Calculated properties

C₃Mo₂NbW₃ (P3m1, no. 156), vanadium dopant on a niobium site, 1 of 4 replaced | r²SCAN+rVV10 | ΔE_sub 0.07 eV